Calculated properties

| crystal | space group | theory | shear modulus [GPa] | Young's modulus (Y) [GPa] | experiment |
|---|---|---|---|---|---|
| NaCl-type ScSe | - | r2SCAN meta-GGA | 45 | 116 | - |
| orthorhombic AsNV₃ | #63 | r2SCAN meta-GGA | 80 | 205 | - |
| cubic GeSi₇ | #215 | r2SCAN meta-GGA | 67 | 163 | - |
| orthorhombic AlAs | #55 | r2SCAN+rVV10 | 38 | 97 | AlAs (F-43m): shear modulus 44 GPa, Young's modulus 116 GPa |
| clinopyroxene CaMnO₆Si₂ | - | r2SCAN+U | 58 | 147 | - |
| rhombohedral CFeNaO₆Se | #146 | r2SCAN+U+rVV10 | 42 | 105 | - |
| Ir2TlAs2 | I4/mmm | r2SCAN meta-GGA | 31 | 81 | - |
| Ti2Ni7 | C2/m | r2SCAN meta-GGA | 85 | 224 | - |
| rhombohedral GaPd₂Sn₃ | #166 | r2SCAN meta-GGA | 23 | 63 | - |
| monoclinic Cs₆F₂₃Te₄Tl₂Y | #12 | r2SCAN+rVV10 | 8 | 22 | - |
| Ta4C3N | I4/mmm | r2SCAN meta-GGA | 208 | 517 | - |
| tetragonal Ca₂CdMgS₄ | #123 | r2SCAN+rVV10 | 44 | 110 | - |
| orthorhombic Bi₄O₁₅SrTi₄ | #36 | r2SCAN meta-GGA | 56 | 139 | - |
| rhombohedral Al₄MgN₄ | #166 | r2SCAN meta-GGA | 104 | 260 | - |
| 1T-Ta2CS2 | P-3m1 | r2SCAN meta-GGA | 40 | 97 | - |
| hexagonal Au₃Hf₄K₅O₁₂ | #189 | r2SCAN meta-GGA | 39 | 103 | - |